Compound, Symmetry, Functional, Remark, ΔHf [eV atom⁻¹]
CrMoAu10, C2/m, rev-vdW-DF2, doubtful: it includes the strain energy of another functional's geometry, 0.14
ZrAgGe2, P4/nmm, DFT-LDA, -, -0.49
F₆HgLiNa, "P312, trigonal", DFT-LDA, -, -2.03
CsInSe2, C2/c, PET-OMAD-S (machine-learned potential), -, -0.90
TiTa2N, P4/nmm, SCAN, -, -0.89
BaLi₂P₂, "I4/mmm, tetragonal", revTPSS, -, -0.93
Cl₄Co₄OS₃, "P3m1, trigonal", rVV10, -, -0.70
Au2Ni2SnSb, I4mm, SevenNet-l3i5 (machine-learned potential), -, -0.11
As₄Be₂GeSi, "I4̄, tetragonal", SevenNet-l3i5 (machine-learned potential), -, -0.21
GePdS₄, "C2/m, monoclinic", r²SCAN+rVV10, -, -0.40
ScAlN2, R3m, r2SCAN meta-GGA, -, -1.63
FeNbO₆Pb₂, "P4/mmm, tetragonal", r2SCAN meta-GGA, -, -1.93
B₂HfRu₂, "I4/mmm, tetragonal", MACE-MPA-0 (machine-learned potential), -, -0.47
BaFe₄P₄Sr, "Cmmm, orthorhombic", DFT (PBEsol), -, -0.91
GaInN₄Y₂, "Amm2, orthorhombic", DFT (PBEsol), -, -0.79
BaSrI2Cl2, R3m, DFT (PBEsol), -, -2.20
AgNi₅, "Cmmm, orthorhombic", r²SCAN-L, doubtful: it includes the strain energy of another functional's geometry, 0.18
Ga4NP2As, R3m, r2SCAN meta-GGA, -, -0.32
Ti3TaMoAl, I4/mmm, HSE06 hybrid DFT, -, -0.12
SSc₄Se₃, "Pm3̄m, cubic", DFT (PBEsol), -, -1.74
ScHf2Cu3, P4/mmm, DFT (PBEsol), -, -0.15
Bi₂CsMg₄Sb, "P4/mmm, tetragonal", DFT (PBEsol), -, -0.43
SSeTe₂Zn₄, "I4̄2m, tetragonal", HSE06 hybrid DFT, -, -0.73
AcAgOTe, "P4/nmm, tetragonal", HSE06 hybrid DFT, -, -2.06
BCuO₂, "C2/m, monoclinic", N12, -, -1.61
Zr2PtPdAl2, P-6m2, mBEEF, -, -0.98
AlAuBa₂, "Amm2, orthorhombic", DFT (PBEsol), -, -0.43
Ca₂Sb, "P4/nmm, tetragonal", vdW-DF-cx, doubtful: it includes the strain energy of another functional's geometry, -0.88
Ca₂Mg₄PdPt₃, "Amm2, orthorhombic", PET-OMat-S (machine-learned potential), -, -0.74
Cd₂SSe, "C2/m, monoclinic", HSE06 hybrid DFT, -, -0.63
N₂TiZn₂Zr₃, "Pm, monoclinic", optPBE-vdW, -, -1.05
AlAs₂In₃P₂, "C2, monoclinic", DFT-LDA, -, -0.30